Simulation summary

compound & symmetry & case & functional & remark & result \\
\hline
amorphous Si$_3$N$_4$ with surface densities of 4.3 NH$_2$ and 4.3 NH per nm² & - & Mo(CO)6 adsorbed on a full inhibitor layer of acetylacetone (enol) (bound by Hacac + NH2* → C5H7O2* + NH3; 3.4 per nm²), less one molecule per cell,, 1.16 nm² cell & transition-state theory on rev-vdW-DF2//r2SCAN+rVV10 & not checked against measurements; one patch of a glass that a learned potential made; the slab has a lower form; with estimated vibrations & activation energy of non-dissociative desorption at 250 °C (Arrhenius) 0.43 eV; log10 of the first-order rate constant for molecular desorption in s⁻¹ at 150 °C 11.2; log10 of the first-order rate constant for molecular desorption in s⁻¹ at 250 °C 12.3; log10 of the first-order rate constant for molecular desorption in s⁻¹ at 350 °C 12.9 \\
OH-terminated a-MoO$_3$ (4.1 OH/nm²) as a model for molybdenum native oxide & - & reaction O-H* + Ru(C6H6)(chd) → O-Ru(chd)(C6H6·H)* (Ru(C6H6)(chd) = (benzene)(1,3-cyclohexadiene)ruthenium), 1.46 nm² cell & optB88-vdW//r2SCAN+rVV10 & not checked against measurements; one patch of a glass that a learned potential made & reaction energy from the separated reactants to the adsorbed products -1.41 eV \\
hydrogenated amorphous silicon carbonitride (SiCN:H) with 39% H (modelled as Si36N22C28H54) & - & one He atom, at one cell's lowest site, centred 2.82 Å from the nearest atom of the undisturbed glass, closest contact He to H 2.82 Å & r2SCAN+rVV10 & not checked against measurements; the glass is a bond-switching model & ΔE$_{sol}$ (free gas → dissolved state, negative if exothermic) -0.03 eV; ZPE correction to the solution energy 0.01 eV \\
Rh/MgO(100) (single adatom, bare surface) & - & - & HSE06//r2SCAN+rVV10 & the same calculation in r2SCAN+rVV10 missed its lab check on barriers & hopping diffusion barrier E$_{hop}$ along the lowest-barrier direction 0.130 eV \\
single interstitial Co atom in a-HfO$_2$ & - & Fermi level at mid-gap & r2SCAN+rVV10 on r2SCAN geometries & not checked against measurements; a learned potential made the glass & preferred charge state 2 e \\
4H-SiC & P6$_3$mc, No. 186 & vacancy–Cl complex (VC–ClC), on the quasi-cubic site of C and the quasi-cubic site of C, net spin 0 μB at charge +3 and 1 μB at charge +2, in a metastable form at charge +3 & DD-r2SCAN & - & (+3/+2) CTL above the VBM 1.05 eV; (+3/+2) CTL below the CBM 2.45 eV \\
Pt_2 on ML 1T-HfS$_2$ & - & lowest form found, including any reaction with the surface & r2SCAN+rVV10 & this method missed its lab check; it reacts with the surface, and a lower structure may well be missing & E$_b$ = [n E$_{adatom}$/slab − E$_{cluster}$/slab − (n − 1) E$_{slab}$]/n 0.12 eV; formation energy per atom relative to the bulk metal 1.37 eV; average binding energy per atom of the supported cluster, free-atom reference (positive = bound) 4.74 eV \\
COH(ads) → CO(ads) + H(ads) on Al-terminated Al$_3$Ti(110) & - & - & r2SCAN+rVV10//rev-vdW-DF2 & not checked against measurements & ΔE$_{rxn}$ (species adsorbed separately) -0.82 eV \\
L10 PdZn & P4/mmm, No. 123 & - & DFT (r2SCAN) & not checked against measurements & Sharvin conductance per unit area through the (001) plane 0.923 ×10¹⁵ S/m²; Sharvin conductance per unit area through the (100) plane 0.626 ×10¹⁵ S/m²; Sharvin conductance per unit area through the (110) plane 0.535 ×10¹⁵ S/m²; Sharvin conductance per unit area through the (101) plane 0.700 ×10¹⁵ S/m²; Sharvin conductance per unit area through the (111) plane 0.662 ×10¹⁵ S/m²; orientation-averaged ballistic conductance per unit area 0.686 ×10¹⁵ S/m² \\
OH-terminated anatase TiO$_2$(001) (4.7 terminal OH nm⁻²) & - & surface O atom (bonded to 3 Ti; 3.5 Å below the surface's top heavy atom) & HSE06 ΔSCF on r2SCAN+rVV10 geometries & the real surface's full reconstruction is left out & vacuum-referenced O 1s core-level binding energy calibrated against one experimental peak 535.73 eV \\
a free-standing (010) film of 6 cation layers cut from monoclinic (P21/c) HfO2 & - & with 2 × (O replaced by NH) on each face per 26 Å² cell & HSE06 on r2SCAN+rVV10 geometries & not checked against measurements; sensitive to the arrangement of H; the k-mesh can miss a band edge & energy from the valence band maximum to the vacuum level (average of both surfaces) 6.41 eV; χ (mean of both faces) 1.16 eV; calculated bandgap energy (counting any surface states) 5.25 eV \\
Ag & Fm-3m, No. 225 & impurity-diffusion jump of one titanium atom into a neighboring silver vacancy, 2.9 Å jump with fractional vector 0, 0.5, 0.5 & DFT-PBEsol & not checked against measurements; not relaxed in its magnetic state & energy barrier E$_b$ 0.66 eV \\
bixbyite In2O3 & Ia-3 & C on O's site next to a vacancy of O, charge +1, spin 1/2, about C1 symmetry, nucleus: O with 4 In at 2.12 to 2.26 Å, 2.92 Å from the atom with the most spin & hybrid DFT (HSE06) & this charge is never the stable one & ¹⁷O principal hyperfine coupling constant (smallest in magnitude) -17.5 MHz; principal component of A(¹⁷O) with the second-largest magnitude -18.6 MHz; oxygen-17 hyperfine interaction tensor eigenvalue farthest from zero -44.2 MHz; core spin-polarisation contribution to A$_{iso}$(¹⁷O) 6.56 MHz \\
hydroxylated low-cristobalite SiO$_2$(101) with 4.9 non-geminal silanols per nm², after 3.7 HCl per nm² have adsorbed & - & 1.63 nm² cell & r2SCAN+rVV10 & - & vacuum-referenced valence-band maximum (VBM) of the slab -7.64 eV; LUMO level of the slab relative to vacuum -2.27 eV \\
gaseous AlH2(dmap) & - & 10 Pa in 100 Pa of N2, dmap: 1-dimethylamino-2-propoxide & unimolecular rate theory on r2SCAN-D4//PBE0-D3(BJ) & the same calculation in ωB97M-V missed its lab check on main-group rates & base-10 logarithm of the total one-step unimolecular dissociation rate in s⁻¹ at 100 °C -16.2; base-10 logarithm of the total one-step unimolecular dissociation rate in s⁻¹ at 200 °C -9.9; base-10 logarithm of the total one-step unimolecular dissociation rate in s⁻¹ at 300 °C -5.5; base-10 logarithm of the total one-step unimolecular dissociation rate in s⁻¹ at 400 °C -1.9; temperature at which the total single-step unimolecular decomposition rate constant reaches 0.01 s⁻¹ 395 °C \\
MoN & Pnma & Ni on Mo's site, rich limits set by the pure elements or spontaneous vacancies, ignoring other compounds & PBEsol on r2SCAN geometries & not checked against measurements; the perfect host can distort, which makes this less sure & solution energy of Ni under Mo-rich conditions, relative to bulk Ni 1.90 eV; solution energy of Ni under N-rich conditions, relative to bulk Ni 0.83 eV \\
Si(100)-(2×1), with one H on each dimer atom & - & gain peak (mostly the Si-H stretch of SiH bonded to Ru and three Si) in the infrared difference spectrum (after less before, reacting groups only, field normal to the surface, 20 cm-1 line width) of the step Si-H* + RuCp2 → Si-Ru(C5H5)* + CpH, 1.2 nm² cell & r2SCAN+rVV10 & the product may have lower forms & harmonic wavenumber 2022 cm-1 \\
FeCl⁻ formation from gaseous FeCl(CO) by electron-induced dipolar dissociation with loss of CO⁺ & - & - & PBE0-D3(BJ)//ωB97X-D3(BJ) & not checked against measurements & thermodynamic threshold energy at 0 K 14.15 eV \\
InGaZnO$_4$ & P2/m, No. 10 & Os atom occupying a Ga lattice site (OsGa), with its cations ordered, net spin 2 μB at charge +1 and 3 μB at charge 0 & HISS & a lower electronic state was found; such barriers missed their lab check, and real ones can be far lower & E$_b$,n (classical, CC diagram, q = +1 before capture) 0.06 eV; Marcus barrier height for electron trapping at the defect with charge +1 0.05 eV; classical barrier for hole capture at charge state 0 (configuration-coordinate diagram) 0.85 eV; nonradiative hole capture barrier in the Marcus approximation, charge state 0 before capture 0.64 eV \\
Hf$_{0.5}$Zr$_{0.5}$O$_2$:Y,P (9.38 and 9.38 cat%, respectively) in the monoclinic P21/c phase & - & stress-free, one quasi-random Hf13Zr13Y3P3O64 cell & DFT-PBEsol & not checked against measurements; a more distorted form of the stress-free monoclinic phase is lower & one third of the trace of the optical dielectric tensor 4.87 \\
gas-phase reaction AlH(CH3)I → Al(CH3) + HI & - & - & optB88-vdW//PBE0-D3(BJ) & the same calculation in ωB97M-V missed its lab check & enthalpy change for the reaction at 298 K 247.9 kJ/mol \\
A15 Mo$_3$Ir & - & r2SCAN structure & DFT-PBEsol & the lattice has imaginary phonons at 295 K in one or more functionals & ⟨v$_F$⟩ 3.64 ×10⁵ m/s \\
a-InGaZnO (In:Ga:Zn = 1:1:4) & - & O atom (bonded to 1 In and 3 Zn; 3.47 Å from the defect) at an O vacancy holding one H (charge -1; as H on metal; the missing O was bonded to 1 In and 3 Zn; nearest metals Ga at 1.5 Å, In at 1.8 Å, Zn at 2.5 Å, Zn at 2.6 Å and Zn at 3.3 Å) & LAK on r2SCAN geometries & such values missed their lab check; a learned potential made the glass; metals trap two of the electrons, and in HSE06 such forms are almost never as stable as charge +1 & ¹⁷O quadrupolar coupling constant C_Q -1.67 MHz \\
single gas-phase pair of neutral As and Ru atoms & - & lowest electronic state found, head-on collision, by centre-of-mass energy & scalar-relativistic LDA & not checked against measurements & classical turning point at 1000 eV 0.624 Å; classical turning point at 3000 eV 0.4523 Å \\
amorphous Al2O3 between Mo(110) electrodes with 6.2 more O per nm² & - & Mo atom (bonded to 2 O at 2.19 to 2.20 Å and 7 Mo at 2.54 to 3.10 Å; in the electrode's outer plane) in a stack & LAK ΔSCF on r2SCAN geometries & atoms' shifts narrowly missed their lab check; one small model of the interface; the stack has a lower, rebuilt form & Mo 3d5/2 core-level binding energy referenced to E$_F$ and calibrated against one experimental peak 228.14 eV; shift in Mo 3d binding energy from its average over the electrode's interior molybdenum atoms 0.02 eV \\
Al3Zr & I4/mmm & randomly placed Zr vacancies, D023 structure, 5.8 per 100 lattice sites, or 23% of the Zr sites, atoms at rest, averaged over directions & PBEsol + Kubo-Greenwood & not checked against measurements & residual resistivity ρ$_0$ 145 uOhm cm; concentration-normalised residual resistivity of the defects 25 μΩ cm per % of sites \\
the gas-phase reaction AlH(CH3)2 → AlH(CH2) + CH4 & - & - & r2SCAN+rVV10//PBE0-D3(BJ) & the same calculation in ωB97M-V missed its lab check on main-group barriers & ΔH‡_298 (single step) 300.4 kJ/mol \\
a-InGaZnO (In:Ga:Zn = 2:3:1) & - & H atom (neighbours Zn at 1.76 Å (which has 5 O); nearest O at 2.26 and 2.46 Å) with the most spin in its sphere at interstitial H (charge 0; as H on metal; nearest metals Zn at 1.8 Å, Ga at 2.6 Å, Ga at 2.7 Å, Ga at 2.9 Å and Zn at 3.1 Å) & HSE06 on r2SCAN geometries & a learned potential made the glass; this form is never the stable one in HSE06 & atomic s spin population ρ$_s$ in the PAW sphere 0.289 electrons \\
cleavage of iodine from surface-bound SiI$_2$CH$_3$, with SiICH$_3$ and I both staying adsorbed, on tetragonal MoSi$_2$(112) terminated by silicon & - & - & r2SCAN+rVV10//rev-vdW-DF2 & not checked against measurements & ΔE$_{rxn}$ (species adsorbed separately) -0.46 eV \\
gaseous Zr(SiH3)4 & - & name: tetrakis(silyl)zirconium & binary-encounter-Bethe (BEB) theory on Hartree-Fock orbitals with an ωB97M-V threshold & not checked against measurements; Hartree-Fock's electronic state may differ from DFT's & total electron impact ionisation cross-section at 70 eV 23.3 Å²; total electron impact ionisation cross-section at 100 eV 21.5 Å²; total electron impact ionisation cross-section at 200 eV 15.8 Å²; total electron impact ionisation cross-section at 500 eV 8.72 Å²; total electron impact ionisation cross-section at 1000 eV 5.16 Å² \\
gas-phase reaction Ga(NMe2)3 + H2O → Ga(NMe2)2(OH) + HNMe2 & - & - & CCSD(T)//PBE0-D3(BJ) & not checked against measurements; the reactants first form a complex; the barrier from the reactants' complex may be much higher & H$_{TS}$ − ΣH(separated reactants) at 298 K, one step -16.4 kJ/mol \\
reaction Cu(hfac)(vtms)* → Cu(vtms)* + hfac* on Al-terminated θ-CuAl2(001) precovered with 15.9 Al per nm² & - & 1.83 nm² cell, hfac: hexafluoroacetylacetonate, vtms: vinyltrimethylsilane, SiC5H12 & harmonic transition-state theory on r2SCAN+rVV10//rev-vdW-DF2 & the same calculation in rev-vdW-DF2 missed its lab check on clean surfaces' barriers; the saddle has no imaginary mode on a rigid slab; the surface itself rearranges; may be too fast, as any rise to the separated fragments isn't counted & log10 of the reaction probability per incident gas molecule at 300 °C 0.0 \\